Computed values

With DFT-PBE, we obtain for ordered BaZr0.5Ti0.5O3 in Fm-3m a volumetric mass density of 6.048 g/cm³, an average nearest-neighbour interatomic distance of 2.197 Å, an a-axis lattice constant of 8.242 Å and a mean Ba-site bond distance (CN = 12) of 2.914 Å.
With GW (G0W0 from PBE), we obtain for HP3-silicon(IV) sulfide a calculated band gap of 4.3 eV.
With PET-OMAD-S (machine-learned potential), we obtain for VGe2Sb in P3m1 (remark: doubtful: it includes the strain energy of another functional's geometry) an enthalpy of formation of 0.3 eV atom⁻¹.
With DFT-PBEsol, we obtain for AuSbS2 in R-3m (remark: doubtful: it includes the strain energy of another functional's geometry) an enthalpy of formation of 0.0 eV atom⁻¹.
Calculations on ordered GeS0.5Se0.5 in R-3m with LAK (remark: doubtful: the gap is so narrow that the bands may be inverted) yield an electron effective mass of 0.11 m_0.
Calculations on ordered Sc0.5Ga0.5N in P3m1 with GW (G0W0 from PBE) yield a calculated band gap of 3.2 eV.
With DFT-PBEsol, we obtain for ordered CrSe0.5Te0.5 in Pmn21 (+2.4% uniaxial deformation along [100]) a net magnetization of 0.0 μ_B/atom.
With DFT-PBE, we obtain for FeGaAl2 in P42/mnm a net magnetization of 0.0 μ_B/atom.
Calculations on HfGe3O8 in Pm with DFT-PBE yield a volume of 15 Å³ per atom.
With DFT-PBE, we obtain for ordered Hf0.75Zr0.25N in Cmmm ((001) biaxial strain, ε = -1%) a first-shell N bond distance (max.) of 2.305 Å and an out-of-plane strain ε⊥ for the (001) orientation of 0.714 %.
With PBE+D3(BJ), we obtain for Li7AgO4 in P-43m an electron effective mass of 0.54 m_0.
Calculations on a two-dimensional structure of ordered Sn0.5Ge0.5Sb2S4 with HSE03 yield a calculated Eg^dir of 0.941 eV.
Calculations on CdMnPI in Cm ((001) biaxial strain, ε = +1%) with DFT-PBEsol yield an a-axis lattice constant of 6.691 Å, a b of 3.982 Å, a volumetric mass density of 5.620 g/cm³, an average nearest-neighbour interatomic distance of 2.491 Å, a shortest P–neighbor distance in the first coordination shell of 2.332 Å and a first-shell P bond distance (max.) of 2.597 Å.
With rev-vdW-DF2, we obtain for ordered HfSe0.5Te1.5 in P3m1 (under 6 GPa) an electronic DOS in a window of about ±0.2 eV centered on the Fermi energy of 0.387 states/eV per atom.
With DFT-PBE, we obtain for ordered WSe1.25Te0.75 in Cm (remark: doubtful) an electron effective mass of 0.43 m_0.
Calculations on Co3SeSn2O in R3m with RPBE yield an electronic DOS in a window of about ±0.2 eV centered on the Fermi energy of 0.408 states/eV per atom, a spin polarization near the Fermi level of 74.07 % and a largest local spin magnetic moment μ_spin of 0.349 μB.
With DFT-PBEsol, we obtain for Li3NiC4 in Immm an electronic DOS in a window of about ±0.2 eV centered on the Fermi energy of 0.125 states/eV per atom.
With DFT-PBEsol, we obtain for GeSi7 in R3 (-3% biaxial strain in the (0001) plane) an out-of-plane strain ε⊥ for the (0001) orientation of 1.782 %.
With DFT (LDA), we obtain for niobium monophosphide in P-6m2 an electronic DOS in a window of about ±0.2 eV centered on the Fermi energy of 0.268 states/eV per atom and a mean carrier speed at the Fermi energy of 3.170 10⁵ m/s.
Calculations on a two-dimensional structure of In3TeSeS with DFT-r2SCAN yield an enthalpy of formation of -0.6 eV atom⁻¹.
Calculations on Ti3GeO8 in Cm ((100) biaxial strain, ε = -1.5%) with PET-OMat-S+D3(BJ) (machine-learned potential) yield a volume of 11 Å³ per atom.
Calculations on layered LiTiO2 in R-3m (+1.6% uniaxial deformation along [1-100]) with LAK (remark: doubtful: it includes the strain energy of another functional's geometry) yield an elastic strain energy of -2.962 meV/atom.
Calculations on Mg2MnTa2O8 in C2/c with PBE+U yield a volume of 12 Å³ per atom.
Calculations on ScAlNb2O8 in C222 (+1.2% biaxial strain in the (010) plane) with PET-OMat-S (machine-learned potential) yield an elastic strain energy of 3.314 meV/atom and an average in-plane stress (σxx + σyy)/2 (tensile > 0) of 3.456 GPa.
Calculations on Pt3GeSi in Cmcm ((001) biaxial strain, ε = -2%) with DFT-PBE yield a calculated band gap of 0.0 eV.
Calculations on ordered In0.25Ga0.75Se in P3m1 with PBE+D3(BJ) yield a volumetric mass density of 5.168 g/cm³, an average nearest-neighbour interatomic distance of 2.513 Å, an a-axis lattice constant of 3.829 Å, a lattice constant c of 16.19 Å and a mean Se-site bond distance (CN = 3) of 2.524 Å.
Calculations on Sc2CuS4 in I4/mmm with DFT-PBEsol yield a volumetric mass density of 3.689 g/cm³, an average nearest-neighbour interatomic distance of 2.316 Å, an a-axis lattice constant of 4.315 Å, a lattice constant c of 13.62 Å and a mean Sc-site bond distance (CN = 9) of 2.918 Å.
Calculations on Hf2Mo2C3N in R3m with DFT (LDA) yield an enthalpy of formation of -0.8 eV atom⁻¹.
Calculations on PtSeTe in P3m1 (-1.2% uniaxial deformation along [11-20]) with MACE-MPA-0 (machine-learned potential) (remark: doubtful: it relaxed to a cell whose proportions differ from the given one's by over 8%) yield an elastic strain energy of 0.941 meV/atom and an applied uniaxial stress (σ > 0 for tension) of -1.039 GPa.
Calculations on CsInSeTe in Pmm2 (constrained to the CsBiSeTe lattice) with PBE0 yield a calculated band gap of 1.4 eV.
Calculations on GaBNP in P-6m2 with HSE06@PBE yield a calculated Eg^dir of 1.336 eV.
Calculations on ordered Sr0.5Ca0.5HfO3 in Fm-3m with DFT-PBE yield an electron effective mass of 0.51 m_0.